Q: What does r²SCAN give for a tetragonal Ir5Sn7(211) slab (I4mm, tetragonal) (Sn-terminated, with IrSn2 beneath)?
A: The work function is 4.57 eV.

Q: What does r²SCAN give for a monoclinic Sr2SnGe(100) slab (P2_1/m, monoclinic) (Ge-terminated, with Sr beneath)?
A: The work function is 3.20 eV.

Q: What does r²SCAN give for a tetragonal Ca5Ga3(101) slab (I4/mcm, tetragonal) (terminated by half a plane of Ca, with Ga, Ca, Ga, Ca and Ca beneath)?
A: The work function is 3.06 eV.

Task: estimate the r²SCAN result for a hexagonal Ti6Si2P(0001) slab (P-62m, hexagonal) (Ti3P-terminated, with Ti3Si2 beneath).
Answer: work function 2.83 eV